gaseous WHF4 (name: tetrafluorohydridotungsten) was studied in B2GP-PLYP-D3(BJ)//ωB97X-D3(BJ) (remark: not checked against measurements), where its ionization energy without geometry relaxation equals 9.46 eV, its AIE equals 8.90 eV, its vertical electron affinity (VEA) equals 1.54 eV, its adiabatic electron affinity (AEA) equals 2.29 eV and its vertical photodetachment energy of the anion equals 2.84 eV.
gaseous V(NH2)4 (name: tetraamidovanadium) was studied in PBE0-D3(BJ)//ωB97X-D3(BJ) (remark: not checked against measurements), where its ionization energy without geometry relaxation equals 7.60 eV, its AIE equals 6.89 eV, its adiabatic electron affinity (AEA) equals 0.48 eV and its vertical photodetachment energy of the anion equals 1.16 eV.
Within ωB97M-V//ωB97X-D3(BJ), gaseous NCO (name: the neutral radical of the isocyanato ligand) (remark: not checked against measurements) is found to have an ionization energy without geometry relaxation of 11.99 eV, a vertical electron affinity (VEA) of 3.34 eV and a vertical photodetachment energy of the anion of 3.64 eV.
gaseous MnI(CO)2 (name: dicarbonyliodomanganese) was studied in ωB97M-V//ωB97X-D3(BJ) (remark: not checked against measurements), where its ionization energy without geometry relaxation equals 7.45 eV and its AIE equals 6.92 eV.